r2SCAN predicts that rhombohedral Mg2Au4ZnAl (space group R-3m) has an average volume per atom of 16.6 Å³ per atom.
r2SCAN predicts that orthorhombic Ra2HgF8 (space group Immm) has an average volume per atom of 16.4 Å³ per atom.